DFT results

When Cs2SrCaH6 (Fm-3m) is calculated with BEEF-vdW (remark: without LO-TO splitting), the ω_max(Γ) is 1187 cm-1. We ran GGA-PBEsol on In₂SbTe (#123) and found that its average volume per atom is 28.2 Å³/atom.